A freestanding sheet of orthorhombic SnZrSe4 (Pmn21) (2 ML) was studied in HSE06+D3(BJ) (remark: doubtful), where its computed band gap equals 0.4 eV. Within HSE06, monoclinic AlZn4 (C2/m) is found to have a computed band gap of 0.0 eV.